First-principles data

Calculations on Cs2PtH2 [I4/mmm] with vdW-DF2 yield a me* of 0.40 m0.
Calculations on CaMgSbH [P-6m2, No. 187] with TM (remark: doubtful) yield a me* of 0.38 m0.
Calculations on KRbCu2C4 [P4/mmm] (1 + 1 superlattice) with DFT-LDA (remark: doubtful) yield a me* of 0.53 m0.
Calculations on LiCuAl2Se4 [I-4, No. 82] with DFT (PBEsol) yield a me* of 0.17 m0.